DFT results

Mg1 Se4 Te1 Zn4 [R3m, #160] was studied in MACE-MPA-0+D3(BJ) (machine-learned potential), where its mean atomic volume equals 25 A^3/atom. Nb2 Pt3 [Immm, #71] was studied in PBEsol, where its mean atomic volume equals 16 A^3/atom.